Simulation summary

With optPBE-vdW, we obtain for a (001)-oriented surface of plattnerite (plumbic oxide) (3.4 Å film) an electron affinity of 6.90 eV.
With PBEsol, we obtain for the Ta$_3$Mo$_2$Fe (101) surface (P4/mmm, tetragonal) (9.0 Å film) a calculated band gap of 0.00 eV.
Calculations on Mo$_{10}$B$_4$AsP (I422, tetragonal) with SOGGA11 yield a formation energy of -0.34 eV per atom.
With SCAN+rVV10, we obtain for the Y$_2$GaSi$_2$ (100) surface (Immm, orthorhombic) (6.0 Å film) a work function of 3.58 eV.
Calculations on chlorine at the oxygen position (1-fold site) in BaSrS$_2$O$_8$ (P$\bar{3}$m1, trigonal) (1 in 24) with r²SCAN yield a substitution energy of 2.70 eV.
Calculations on Li3CuCl4 (R3m) with MACE-MPA-0 (machine-learned potential) yield a bulk modulus of 26 GPa.
Calculations on a neutral selenium-site vacancy (site 2 of 2) in zirconium(IV) selenide (ZrSe$_2$) (P6$_3$/mmc, hexagonal) (36-atom cell) with HSE06+D3(BJ) yield a calculated widest gap near the Fermi level of 0.375 eV and a calculated gap between filled and empty levels of 0.000 eV. As measured, undoped ZrSe2 (1T, P-3m1) has a band gap of 1.1 eV.
Calculations on Mg2Pd2Ag9Au3 (Amm2) with PET-OMat-S (machine-learned potential) yield a shear modulus (Hill average) of 28.42 GPa, a Young's modulus (Hill average) of 77.78 GPa, a highest zone-centre vibration of the computed cell of 232.8 cm⁻¹, an energy of mixing from MgPdAu6 and MgPdAg6 in the I4/mmm structure of -6.790 meV/atom, a Poisson's ratio (Hill average) of 0.368 and a longitudinal speed of sound in a polycrystal of 3.546 km/s.